Calculated properties

HSE06 on r2SCAN geometries gives the Sb primary knock-on atom (PKA) in aluminium antimonide [F4̄3m] (4-fold coordinated by Al, 144 atoms in the cell, 0 K, knock-on direction ≈3° from [100] and 52° from an outward bond vector, Al atom 4.7 Å ahead and 2.0 Å off that line, one run with recoil energy 13.1 eV) (remark: not checked against measurements) a trajectory maximum of E_pot − E_pot(perfect crystal) of 11.23 eV.

rev-vdW-DF2 gives H₂O on N(CH₃)₂/Mo(321) at a precoverage of 3.6 N(CH₃)₂/nm² (slab cell with a surface area of 1.11 nm²) (remark: this method missed its lab check on clean surfaces) an adsorption energy E_ads (negative = bound) of -0.52 eV and a change in adsorption energy relative to the clean surface (positive = weaker binding) of 0.33 eV.

rev-vdW-DF2//r2SCAN+rVV10 gives the reaction 1/2 I2(g) → I(surface) on I/Pt(111) with 7.5 I atoms nm⁻² adsorbed on the originally clean surface (0.80 nm² slab cell) (remark: r2SCAN+rVV10 missed its lab check; a rebuilt layer, which a real surface needn't reach; r2SCAN+rVV10's magnetism here may be an artefact) a mean differential reaction energy over the coverage step from 5.0 per nm² to this coverage of -0.55 eV.

PBEsol ΔSCF on HSE06 geometries predicts that an N atom (bonded to 2 Si at 1.73 Å and 1 Ga at 1.94 Å; 2.6 Å from the defect's centre; 1.2 Å into the amorphous Si3N4 from the interface at the Ga face (0001) of GaN) at an N vacancy (charge 0; spin moment 1 μB; 3.4 Å into the amorphous Si3N4 from the interface at the Ga face (0001) of GaN) in a stack of Si3N4 on the polar faces of GaN (remark: atoms' shifts narrowly missed their lab check; one small model of the interface; the mean of any spin-split line) has a N 1s chemical shift relative to the same atom in the absence of the defect of 0.15 eV.

HISS gives the chlorine-on-oxygen substitutional defect in amorphous indium-gallium-zinc oxide (In:Ga:Zn molar ratio of 10:1:1) (3-fold O site, pre-defect bonds to In of 2.01/2.12/2.14 Å) (remark: a learned potential made the glass; not checked against measurements; one site in one model; includes a lasting rearrangement of the glass) a reaction energy Er for occupying the vacant O site from ½Cl₂ (charge state going from 0 to +1, electron chemical potential at the CBM, negative if downhill) of -1.73 eV and a reaction energy Er for occupying the vacant O site from ½Cl₂ (charge state going from +2 to +1, electron chemical potential at the CBM, negative if downhill) of -2.77 eV.

a mean-field microkinetic model on r2SCAN+rVV10//rev-vdW-DF2 (worse than guessing on published processes) gives thermal ALD of CuAl on Al/Cu-terminated η2-CuAl(001) (axes b < c < a) from Cu(hfac)(cod), then Al(CH3)3, then H2 (doses: 10 Pa for 2 s then 100 Pa for 10 s then 100 Pa for 10 s, with 5 s purges, cod: 1,5-cyclooctadiene, hfac: hexafluoroacetylacetonate) (remark: this model missed its lab check; the precursor already loosens a ligand as it lands; the model has no sink for the precursor's carbon, so any that stays limits growth; saturation is unsure, as dense layers rebuild the surface; no growth of CuAl, with solid Al2O3 favoured; that may be false, as this functional puts deposition too far uphill; the co-reactant alone keeps depositing its own metal) a net growth per cycle (GPC) of Al at 300 °C of 0.77 atoms/nm² and a net growth per cycle (GPC) of Cu at 300 °C of 0.0092 atoms/nm².

r²SCAN gives I bound to the Co vacancy in cobalt monosilicide [P2₁3] (I coordinated by 6 Co and 7 Si, one Si displaced from its lattice site onto the Co sublattice) a Bader charge on I of -0.03 e and a V_Bader(I) of 16.5 Å^3.

RPBE on r2SCAN geometries predicts that rhenium in place of an tantalum atom in amorphous Ta₄N (mean of the per-site values) (remark: not checked against measurements; a learned potential made the glass; sites were chosen for an easy hop of the host's atom) has a vacancy exchange barrier with a neighboring Ta vacancy of 1.55 eV.

HSE gives Mg on C's site next to Sn on C's site in C [Fd-3m] (charge +1, spin 1/2, about Cs symmetry, nucleus: C with 4 C at 1.52 to 1.55 Å, 4.76 Å from the atom with the most spin, mean of 2 alike) an isotropic HFCC for ¹³C of 6.25 MHz, an anisotropic ¹³C HFC A_aniso (A∥ = A_iso + 2A_aniso) of 1.82 MHz, an atomic spin population (Voronoi partitioning) of 0.012 electrons, a l = 0 projected spin population in the atom's PAW sphere of 0.001 electrons and a p-orbital spin population in the atom's PAW sphere of 0.009 electrons.

r2SCAN+rVV10 predicts that Pca2₁ ZrO₂ with Al on 6.25% and Ta on 6.25% of the cation sites ((001) film, biaxial strain ε = 0%, one Zr₂₈Al₂Ta₂O₆₄ quasirandom cell, lowest-lying unconstrained +P to −P path found, 32 f.u.) (remark: not checked against measurements) has a ferroelectric switching energy barrier of 20.7 meV per formula unit.

ωB97M-V//r2SCAN+rVV10 gives the reaction GaCH3(g) → GaCH3* (adsorption of a growth species) on clean InAs(111)B-2×2 (1.92 nm² cell) (remark: not checked against measurements; includes a rearrangement of the surface) an adsorption energy E(surface + adsorbate) − E(surface) − E(free adsorbate) of -1.76 eV.

r2SCAN with a full core hole gives the O atom (of those within 4 Å) whose 1s level changes most at an O vacancy (charge +2) in melt-quenched amorphous InGaZnO₄ (quench rate 270 K/ps) (remark: such values missed their lab check; a learned potential made the glass; some sites aren't minima in HSE06; some sites include a lasting rearrangement of the glass) a mean E_onset at the O K edge (6 sites bonded to 1 In + 2 Ga, threshold 0.25 Mb, broadening 1 eV, calibrated to expt. ZnO peak) of 532.26 eV, a photon energy at which the O K-edge absorption cross-section rises to 0.25 Mb (mean of the 5 sites where the absorber is bonded to 1 In, 1 Ga and 2 Zn, 1 eV broadening, calibrated on the experimental ZnO peak) of 532.08 eV, an O K-edge XAS centroid (528–548 eV, 1 eV broadening, calibrated to the measured ZnO peak, averaged over 34 sites) of 538.50 eV, a normalized first moment of the O K-edge XAS over 528–548 eV (1 eV broadening, energy axis aligned to the experimental ZnO peak, lowest of 34 sites) of 538.05 eV, a max E_centroid across 34 sites for O K-edge XAS (528–548 eV, 1 eV broadening, calibrated on the measured ZnO peak) of 538.87 eV and a dispersion (1 s.d.) of oxygen K-edge X-ray absorption centroids across 34 sites of 0.21 eV.